Within HISS, K2TlCl3 (Immm) is found to have a calculated Eg (direct) of 5.277 eV.

hexagonal CsScS2 (P63/mmc) was studied in HSE06, where its calculated Eg (direct) equals 3.601 eV.